Computed values

Formula  Space group  Functional  Remark  Result  observed
Ba₈Sb₅Cl  I4̄  r2SCAN+rVV10  -  Ba 5p electron count per atom (filled states) 6.0; occupied Ba 5p band center relative to the valence band maximum -13.54 eV; Sb 5s electron count per atom (filled states) 1.8; occupied Sb 5s band center relative to the valence band maximum -7.73 eV; Sb 5p electron count per atom (filled states) 5.0; occupied Sb 5p band center relative to the valence band maximum -0.95 eV  -
Zr₁₀Ga₆C  P3̄1m  DFT (r2SCAN)  metallic, and in good metals electrons carry most of the heat  κ_e (Wiedemann–Franz, 300 K) 5.2 W/mK; B/G 1.73; P-wave velocity V_P 5.53 km s⁻¹; shear wave velocity 3.16 km s⁻¹; average sound speed v_avg 3.51 km s⁻¹; T_Debye 390 K; minimum lattice thermal conductivity 0.92 W/mK  -
Y2SiB3  Fmmm  DFT (r2SCAN)  -  ħω_p (intraband, unscreened) 4.57 eV; minimum unscreened plasma energy over polarizations 4.11 eV; energy of the lowest plasmon mode 17.55 eV; solar-weighted absorptance of an optically thick sample 53 %; daylight transmittance of a 10 nm film 30 %; hyperbolic bandwidth 0.00 eV  -
LiCm₂OsO₆  P2₁/c  DFT (r2SCAN)  -  Cm magnetic moment 6.33 Bohr magnetons; osmium site moment -1.31 Bohr magnetons  -
C₁₅H₁₈N₂O₄S  P1̄  r2SCAN+rVV10  -  average volume per atom 9.1 Å3/atom  -
NiCu2Al6  Immm  DFT (r2SCAN)  -  elastic tensor component C11 195 GPa; elastic tensor component C12 73.9 GPa; elastic tensor component C13 64.8 GPa; elastic tensor component C22 181 GPa; elastic tensor component C23 76.4 GPa; elastic tensor component C33 193 GPa  -
Ca₄In₃Ge  Pmm2  DFT (r2SCAN)  -  average volume per atom 29.3 Å3/atom  -
Cs₂TiO(P₂O₇)  P2₁2₁2₁  hybrid DFT (HSE06)  -  theoretical direct gap E_g^dir 5.56 eV; theoretical fundamental gap including spin–orbit effects 5.56 eV  -
TaNb₁₂Pd₃  Pmmm  DFT (r2SCAN)  -  imaginary dielectric function ε_2 (interband only) at 3 eV 15; imaginary dielectric function ε_2 (interband only) at 5 eV 13  -
MnGeO₂  P2₁  hybrid DFT (HSE06)  -  theoretical direct gap E_g^dir 2.68 eV  -
LiCmSiO₄  P2₁/c  DFT (r2SCAN)  -  formation enthalpy -3.13 eV per atom  -
Tl3P11  Cm  r2SCAN+rVV10 shifted to the HSE06 gap  -  refractive index at 589 nm nearly normal to the ab plane 3.49; refractive index along the b axis at 589 nm 4.03; refractive index n at 4° from [100] (λ = 589 nm) 4.19  -
YPt₄Ga₆  P6̄m2  DFT (r2SCAN)  -  mean Y Bader volume 15.8 Å^3; mean Pt Bader volume 22.6 Å^3; mean Ga Bader volume 13.2 Å^3  -
P  P3̄m1  r2SCAN+rVV10  -  electron band mass 0.29 m_e  P (black phosphorus, Cmce): electron mass 0.12 m_e (single crystal, cyclotron mass, field perpendicular to bc plane, 10.4 meV, cyclotron resonance)
Mn(SO₄)(OH)·2H₂O  P2₁/c  r2SCAN+U+rVV10  -  electron band mass 1.90 m_e  -
Y₂Pt₃InSi₄  P4̄m2  DFT (r2SCAN)  -  bulk modulus B 144 GPa  -
EuAgBi  P6₃/mmc  r2SCAN+rVV10  -  shear modulus 27.1 GPa; Young's modulus E 67.8 GPa; Poisson ratio (ν) 0.25; mass density 9.35 g/cc; incompressibility K 39.1 GPa; universal anisotropy index A^U 0.79  -
Sr₂In₃Ga₅  P4̄m2  DFT (r2SCAN)  -  Drude plasma energy ħΩ_p 4.24 eV; root-mean-square Fermi velocity 8.20 ×10⁵ m/s; ρ_0 × λ 24.4 ×10⁻¹⁶ Ω m²; minimum plasma energy ħω_p 2.08 eV; maximum Drude plasma frequency 4.98 eV; resistivity–mean free path product along the best axis 18.1 ×10⁻¹⁶ Ω m²  -
BaCu₂Si  P6₃/mmc  hybrid DFT (HSE06)  -  theoretical E_gap 0.00 eV  -
MnCu₅Au₄  C2/m  DFT (r2SCAN)  -  Drude plasma energy ħΩ_p 5.50 eV; root-mean-square Fermi velocity 7.64 ×10⁵ m/s; ρ_0 × λ 13.1 ×10⁻¹⁶ Ω m²; minimum plasma energy ħω_p 5.41 eV; maximum Drude plasma frequency 5.58 eV; resistivity–mean free path product along the best axis 12.7 ×10⁻¹⁶ Ω m²  -
Li2CuTaSe4  P-42m  r2SCAN+rVV10  -  average volume per atom 26.6 Å3/atom  -
VMnIrGa  I4̄m2  DFT (r2SCAN)  -  colour parameter L* 79; redness (a*) -3; colour coordinate b* -1; CIELAB chroma 3  -
Cs2UBr6  Fm-3m  hybrid DFT (HSE06)  -  largest magnitude of the magnetisation integrated over one U-centred atomic sphere 1.94 Bohr magnetons  -
YNiP  P6₃/mmc  DFT (r2SCAN)  -  Drude plasma energy ħΩ_p 3.89 eV; root-mean-square Fermi velocity 4.25 ×10⁵ m/s; ρ_0 × λ 15.0 ×10⁻¹⁶ Ω m²; minimum plasma energy ħω_p 2.78 eV; maximum Drude plasma frequency 4.34 eV; resistivity–mean free path product along the best axis 12.8 ×10⁻¹⁶ Ω m²  -